Computed values

| formula | space group | functional | remark | highest optical phonon frequency at Γ [cm^-1] |
|---|---|---|---|---|
| Cu3FrS2 | P-3m1, trigonal | DFT (PBEsol) | without LO-TO splitting | 436 |